First-principles data

r²SCAN predicts that AuS₂Sb (space group R3m) has a N(E) within ~0.2 eV of EF of 0.181 states/eV per atom and a mean Fermi velocity ⟨vF⟩ of 4.354 10⁵ m/s.
DFT-LDA predicts that rhombohedral perovskite AlBiO₃ (-2.25% biaxial strain in the (0001) plane) has a reciprocal of the direction-averaged inverse hole effective mass of 1.980 m_0.
GGA-PBE predicts that PbCdF4 (space group R-3m) has a cell volume per atom of 15.8 Å³ per atom.
GGA-PBE predicts that cubic hafnium oxide has an electron effective mass of 0.85 m_0.
PET-OMAD-S (machine-learned potential) gives In2Ga3Sb3N8 (space group Pm) a Hill shear modulus of 29.46 GPa, a Young's modulus E in the Hill approximation of 80.51 GPa, a Poisson's ratio (Voigt–Reuss–Hill average) of 0.366, a polycrystalline longitudinal elastic wave velocity vl of 4.672 km s⁻¹, a speed of sound (shear waves, polycrystal) of 2.145 km s⁻¹ and a Debye temperature from elastic wave velocities of 292.8 K.
GW (G0W0@PBE) predicts that Cu2GaInO4 (space group P-3m1) has a calculated minimum vertical band gap of 2.275 eV.
GGA-PBE predicts that Cd₂MgS₂Se₂Zn (space group Fmm2) (-2.4% uniaxial strain along [010]) has a cell length a of 8.293 Å, a lattice parameter b of 8.161 Å, a c-axis lattice parameter of 11.97 Å, a ρ of 4.401 g cm⁻³, an avg. NN distance rNN of 2.468 Å and a shortest Se–X distance (X in the first shell) of 2.475 Å.
DFT-LDA predicts that RePd9 (space group P-6m2) (on the lattice of ReRu9) has an avg. NN distance rNN of 2.615 Å and a mean distance d_avg of the 12 nearest atoms from the Pd site of 2.656 Å.
PET-OMat-S (machine-learned potential) gives F₁₂LiNaSb₂ (space group R3̄m) (+1.6% biaxial strain in the (10-10) plane) a cell volume per atom of 17.5 Å³ per atom.
GGA-PBE gives GaN₃Sc₂ (space group I4/mmm) a lowest optical phonon frequency at Γ (imaginary shown as negative) of 49.54 1/cm.
SevenNet-0 (machine-learned potential) predicts that TiV2NbO8 (space group Immm) has a cell volume per atom of 11.0 Å³ per atom.
GGA-PBEsol gives O₅SbTa (space group Cmmm) a lowest optical phonon frequency at Γ (imaginary shown as negative) of -171.8 1/cm.
r²SCAN gives Na₂O₆TaV (space group P4/mmm) a largest on-site spin moment of 0.000 μB.
WC predicts that FeSn₂ (iron distannide) (space group I4/mcm) (spins ferromagnetic) has a net spin moment of 0.45 μ_B/atom.
rev-vdW-DF2 gives GaN (gallium nitride) (space group P6̄m2) a Hill shear modulus of 44.88 GPa, a Young's modulus E in the Hill approximation of 115.1 GPa, a stiffness matrix element C11 of 400.6 GPa, a stiffness matrix element C12 of 204.6 GPa and a stiffness matrix element C13 of 19.27 GPa. Measurements on GaN (P63mc) find a Young's modulus of 290 GPa. Measurements on GaN (hexagonal, P63mc) find a shear modulus of 121 GPa (Voigt average of measured single-crystal stiffnesses).
HSE06@PBE gives Cd₂CsF₆Rb (space group Fm3̄m) (+2% uniaxial strain along [111], other dimensions held) a calculated E_gap of 5.06 eV.